Simulation summary

Within r2SCAN + SOC, the barium cerium zirconium arsenide Ba3Ce2ZrAs6 (space group C2/m, monoclinic) is found to have a SOC-induced split-off energy of the valence band of 0.097 eV, an energy separation of the spin-split valence bands of 0.00 meV, a linear spin-splitting coefficient for holes of 0.00 eV Å, a conduction-band spin splitting of 0.00 meV and a CB spin-splitting coefficient α of 0.00 eV Å.

Within r2SCAN + SOC, HgGa2Se3S (space group P1) is found to have a SOC-induced split-off energy of the valence band of 0.31 eV, an energy separation of the spin-split valence bands of 0.00 meV, a linear spin-splitting coefficient for holes of 0.15 eV Å, a conduction-band spin splitting of 0.00 meV and a CB spin-splitting coefficient α of 0.15 eV Å.